Calculated properties

amorphous Al2O3 with 7.2 OH/nm², bis(ethylbenzene)molybdenum adsorbed on a full inhibitor layer of ethanol (bound by EtOH + OH* → C2H5O* + H2O; 5.4 per nm²), 1.11 nm² cell by r2SCAN+rVV10 (remark: crowded by its periodic images; one patch of a glass that a learned potential made; the slab has a lower form) => minimum molecule–inhibitor H–H distance 2.17 Å, z(Mo, precursor) − z(top heavy atom, undisturbed layer) 2.3 Å, net Bader charge of the adsorbed molecule 0.01 e
slab model of the monoclinic HfO2 (010) surface (P21/c, free-standing, 6 cation layers), 1×2 cell, bare by r2SCAN+rVV10 (remark: this method missed its lab check) => interlayer relaxation between cation layers 1 and 2 relative to the bulk (numbered from the surface, averaged over both faces) -8.2 %, interlayer relaxation between cation layers 2 and 3 relative to the bulk (numbered from the surface, averaged over both faces) 2.0 %, interlayer relaxation between cation layers 3 and 4 relative to the bulk (numbered from the surface, averaged over both faces) -0.8 %
amorphous In-Ga-Zn oxide (In:Ga:Zn = 1:1:4), Zn atom (bonded to 4 O; 3.43 Å from the defect) at an O vacancy holding one H (charge +1; as H on metal; the missing O was bonded to 1 Ga and 2 Zn; nearest metals Ga at 1.7 Å, Zn at 1.9 Å, Zn at 2.9 Å, Ga at 3.4 Å and Zn at 3.4 Å) by HSE06 on r2SCAN geometries (remark: such values missed their lab check; a learned potential made the glass; the sign means little, as η is near 1) => ⁶⁷Zn NQCC (C_Q) 23.6 MHz
Ni–Au pair (neutral atoms, isolated), lowest electronic state found, classical scattering by the repulsive part of the potential, by centre-of-mass energy by scalar-relativistic ωB97M-V (remark: not checked against measurements) => σm at 100 eV 4.45 Å², σm at 300 eV 2.85 Å², σm at 1000 eV 1.63 Å², σm at 3000 eV 0.918 Å²
4H-SiC, defect pair of a Si-on-C antisite and a C vacancy, 4H polytype, charge 0, C1 symmetry, local vibrational mode: the highest of 2, in a phonon gap by HSE06 at r2SCAN's lattice (remark: its lab check passed, but had no case like this) => harmonic frequency ω 658 1/cm
Si(110) slab with one H adsorbed on each Si atom of the top layer, Si2H6 adsorbed, 1.25 nm² cell by rev-vdW-DF2//r2SCAN+rVV10 (remark: not checked against measurements) => adsorption energy for molecular (undissociated) adsorption, negative if favourable -0.25 eV
α-cristobalite SiO2(101) with 4.9 F per nm², etch step (*O)SiF3 + HF(g) + H2O(g) → *OH + H2O(g) + SiF4(g) (HF breaking the last Si-O back bond, with H2O as the proton's relay; once the site has reacted with 2 HF), 1.63 nm² cell by rev-vdW-DF2//r2SCAN+rVV10 (remark: r2SCAN+rVV10 missed its lab check on barriers; a higher saddle may lie on the way; the saddle covers only a later part of the step) => Ea (from the adsorbed state) 0.73 eV, barrier height relative to the separated reactants -0.34 eV, overall activation energy (maximum energy rise from any state to any later state, desorption included) 0.90 eV
clean CoSi2(111) surface with Si–Co–Si trilayer termination, surface Si atom (bonded to 3 Co and 2 Si, and to Ta of the adsorbate; 0.1 Å above the adsorbate-free surface's top heavy atom) beside reacted Ta(NMe2)5 (split into C8H24N4Ta (on Co and Si) and C2H6N (on Si)), coverage 0.91 per nm² by RPBE ΔSCF on r2SCAN+rVV10 geometries (remark: its lab check passed, but had no case like this; other products may be lower) => Fermi-referenced Si 2p3/2 XPS binding energy calibrated to a single measured peak 98.85 eV, ΔEB(Si 2p3/2) relative to the substrate line -0.64 eV
amorphous Al2O3 film with Mo(110) top and bottom electrodes and 6.2 × 10¹⁴ cm⁻² of extra oxygen, Al atom (bonded to 4 O at 1.72 to 1.83 Å; 5.0 Å into the amorphous Al2O3 from the electrode's outer plane) in a stack by PBEsol ΔSCF on r2SCAN geometries (remark: atoms' shifts narrowly missed their lab check; one small model of the interface; the stack has a lower, rebuilt form; the oxide's binding energies are probably too high) => XPS binding energy of Al 2p with respect to the Fermi level, calibrated to a single experimental line 75.17 eV
the gas-phase reaction MoH2Cp2 + B(OH)(OSiH3)2 → MoH(OB(OSiH3)2)Cp2 + H2, second reactant: a molecular model of boron's hydroxyl; surface modeled: silica by ωB97X-D3(BJ) => activation entropy ΔS‡ at 298 K and 1 bar for the singlet pathway from isolated reactants -172.0 J/(mol K), zero-point energy correction to the activation enthalpy from separated reactants (singlet pathway) -10.0 kJ mol⁻¹
0.463 at.% As-substituted Si (Fd-3m, impurity density 2.3×10²⁰ cm⁻³), periodic array of neutral dopants, at the undoped r2SCAN lattice, no spin-orbit coupling by TASK on r2SCAN geometries (remark: not checked against measurements) => electron Fermi energy (EF − Ec) with the donors replaced by host atoms and their electrons compensated by jellium 0.123 eV
wurtzite AlN with Sc on 41.7% of the cation sites, with the dopants filling whole columns along c, stress-free, Al28Sc20N48 cell by PBEsol (remark: the same calculation in r2SCAN+rVV10 missed its lab check) => ε∞ (E ⊥ c) 5.63, εzz^∞ (z ∥ c) 5.95